First-principles data

Compound & Case & Functional & Remark & MTCS at 100 eV [Å²] & MTCS at 300 eV [Å²] & MTCS at 1000 eV [Å²] & MTCS at 3000 eV [Å²] \\
\hline
an isolated pair of neutral F and Ru atoms & lowest electronic state found, classical scattering by the repulsive part of the potential, by centre-of-mass energy & scalar-relativistic CCSD(T) & not checked against measurements & 2.71 & 1.64 & 0.860 & 0.399 \\